First-principles data

At the r²SCAN level, the point defect Ag_Cu^{×} in Ag2Cu [P4/mmm, tetragonal] (24 atoms per supercell) shows a mean outward shift of the defect site's first shell of neighbours of 0.044 Å and a largest shift of a host atom of 0.073 Å.

At the r²SCAN level, the point defect V_Ir^{×} in Cu3Ir [P63/mmc, hexagonal] (24 atoms per supercell) shows a mean outward shift of the defect site's first shell of neighbours of -0.034 Å and a largest shift of a host atom of 0.049 Å.

At the r²SCAN level, the point defect Mg_In^{×} in In3MgPd3 [R-3m, rhombohedral] (28 atoms per supercell) shows a mean outward shift of the defect site's first shell of neighbours of -0.005 Å and a largest shift of a host atom of 0.059 Å.

According to r²SCAN, the point defect V_Ag^{×} (next to 8 Ag and 4 Au) in Ag2Au [I41/amd, tetragonal] (24 atoms per supercell) has a mean outward shift of the defect site's first shell of neighbours of -0.032 Å and a largest shift of a host atom of 0.076 Å.

According to r²SCAN, a neutral Ga vacancy in Sr3GaO [Pm-3m] (40-atom cell) has a mean outward shift of the defect site's first shell of neighbours of 0.097 Å and a largest shift of a host atom of 0.097 Å.

According to r²SCAN, the point defect V_Pd^{×} in Mg3Pd [P63cm, hexagonal] (24 atoms per supercell) has a mean outward shift of the defect site's first shell of neighbours of 0.036 Å and a largest shift of a host atom of 0.196 Å.

At the PBEsol level, the point defect Sn_Ge^{×} (site 8 of 8) in Ge4SiSn [Cm, monoclinic] (36 atoms per supercell) shows a mean outward shift of the defect site's first shell of neighbours of 0.123 Å and a largest shift of a host atom of 0.135 Å.

At the PBEsol level, the point defect S_Sn^{×} (site 1 of 3) in HgPb2S6Sn3 [P1, triclinic] (36 atoms per supercell) shows a mean outward shift of the defect site's first shell of neighbours of 0.238 Å and a largest shift of a host atom of 0.679 Å.

According to r²SCAN, the point defect V_Cu^{×} (next to 4 Ag and 8 Cu) in AgCu6Pt [P4/mmm, tetragonal] (32 atoms per supercell) has a mean outward shift of the defect site's first shell of neighbours of -0.014 Å and a largest shift of a host atom of 0.097 Å.

According to r²SCAN, the point defect V_N^{×} (site 4 of 8) in Al4GaIn3N8 [P3m1, trigonal] (48 atoms per supercell) has a mean outward shift of the defect site's first shell of neighbours of -0.107 Å and a largest shift of a host atom of 0.169 Å.

At the r2SCAN+D3(BJ) level, a neutral Ga vacancy (site 3 of 5) in In3Ga5Se8 [P3m1] (64-atom cell) shows a mean outward shift of the defect site's first shell of neighbours of -0.539 Å and a largest shift of a host atom of 1.160 Å.

At the r²SCAN level, a neutral Co-on-Cu antisite (next to 10 Co and 2 Cu) in Co5NiCu2 [Pmm2] (32-atom cell) shows a mean outward shift of the defect site's first shell of neighbours of -0.011 Å and a largest shift of a host atom of 0.032 Å.